Computed values

Formula & Space group & Case & Functional & Remark & Result & measured \\
\hline
stishovite (SiO2) & P42/mnm, No. 136 & (1 0 0) facet, 10.5 Å thick layer & PBE & - & electron affinity χ 3.9 eV & SiO2 (amorphous): electron affinity 0.9 eV (298 K) \\
B2 N1 P1 & R3m, No. 160 & (11-20) facet, 4.3 Å thick layer & LDA & - & avg. NN distance rNN 1.600 angstrom; film thickness measured between the outermost atomic centers 3.577 angstrom; shortest interatomic distance 1.436 angstrom & - \\
Te4 Ti1 V1 & P2/m, No. 10 & - & LDA (VWN) & - & electronic DOS in a window of about ±0.2 eV centered on the Fermi energy 0.708 states/eV per atom; spin polarization around the Fermi energy 26.24 %; maximum spin magnetic moment on a single atom 0.863 Bohr magnetons & - \\
monoclinic Nb6C5 & C2/m & (110) surface, 13.6 Å film & PBEsol & doubtful: it includes the strain energy of another functional's geometry & surface energy γ 3.1 J/m^2 & - \\